Simulation summary

decomposition of surface-bound CHF2 to surface-bound CF2 and hydrogen adatom on Rh(100) by harmonic transition-state theory on rev-vdW-DF2 (remark: this method missed its lab check on barriers) => base-10 logarithm of the forward reaction rate constant in s⁻¹ at 200 °C 11.1, base-10 logarithm of the forward reaction rate constant in s⁻¹ at 300 °C 11.3, base-10 logarithm of the forward reaction rate constant in s⁻¹ at 400 °C 11.4, log10(k_rev/s⁻¹) at 300 °C, per site at unit coverages 5.7